Computed values

With PBEsol, we obtain for Si: the Si(001) surface with 2 P and 2 H added, structure 7165ab a total energy change from the initial state of 1.15 eV.